First-principles data

SrBeSbH (space group P3m1), +1.5% uniaxial strain along [0001] by r²SCAN -> lowest zone-centre optic mode frequency (negative when imaginary) 118.2 cm-1
Al$_2$Ir$_2$La (space group I4/mmm) by LDA -> density of states within about 0.2 eV of the Fermi energy 0.508 states/eV per atom
Ta2Zr2Ru (space group I4/mmm) by r²SCAN-L (remark: doubtful: it includes the strain energy of another functional's geometry) -> formation energy per atom -0.10 eV per atom
PdNi$_3$La$_2$As$_4$ (space group C222) by PET-OMat-S (machine-learned potential) (remark: doubtful: the cell and its end members may not have kept one structure) -> mixing enthalpy with respect to I4/mmm LaNi$_2$As$_2$ and I4/mmm LaPd$_2$As$_2$ 14.89 meV atom⁻¹
B2 TiCo by r²SCAN -> V/N 13.3 Å³ per atom
Cd$_4$RbP$_2$As (space group R$\bar{3}$m) by HSE -> calculated band-gap energy 0.49 eV
cubic Ni$_4$N, biaxially strained by -1.2% in the (001) plane by CHGNet 0.3.0 (machine-learned potential) -> lowest zone-centre optic mode frequency (negative when imaginary) -244.2 cm-1
CrSi2-type TaGe$_2$, P = 5 GPa by HSE12s -> density of states within about 0.2 eV of the Fermi energy 0.310 states/eV per atom
AgRb$_2$F$_3$ (space group Immm) by PET-MAD-S 1.6 (machine-learned potential) (remark: without LO-TO splitting) -> highest phonon wavenumber at q = 0 (without LO–TO splitting) 245 cm-1
BiAsSe (space group C2/m), at 2 GPa by BEEF-vdW -> lowest zone-centre optic mode frequency (negative when imaginary) -40.54 cm-1
Al$_2$Sr$_3$As$_4$ (space group C2/c) by GGA-PBEsol -> V/N 26.3 Å³ per atom
AgBa$_2$N (space group R3m) by GGA-PBEsol -> electron effective mass 0.24 m_e
ZnLi$_4$N$_2$ (space group R$\bar{3}$m) by SevenNet-0 (machine-learned potential) -> V/N 10.5 Å³ per atom
BaSr3Cl4Br4 (space group I4mm) by WC (remark: doubtful: it includes the strain energy of another functional's geometry) -> mixing enthalpy with respect to P4/nmm SrClBr and P4/nmm BaClBr 4.806 meV atom⁻¹
GaInB$_2$N$_4$ (space group I$\bar{4}$2m) by r²SCAN+D3(BJ) -> hole eff. mass (directional harmonic avg.) 0.486 m_e
MgPb4Te4Se (space group C2/m) by PET-OMAD-S (machine-learned potential) -> B$_0$ 43 GPa